DFT results

With r2SCAN+rVV10, we obtain for the reaction AsH3(g) + Cl* → AsH2* + HCl(g) (exchange with a surface group; the molecule's H atom bonds to the surface group's Cl atom, and the rest of the molecule stays on the surface) at a surface In atom on otherwise clean InP(111)A-2×2 (a neighbouring P bears H, 1.80 nm² cell) (remark: the saddle may be that of another motion) a H-Cl distance at the transition state (a bond that the reaction forms) of 1.30 Å, a As-H distance at the transition state (a bond that the reaction breaks) of 2.64 Å, a In-Cl distance at the transition state (a bond that the reaction breaks) of 2.94 Å and a lower bound on the transition state's imaginary frequency of 62 cm-1.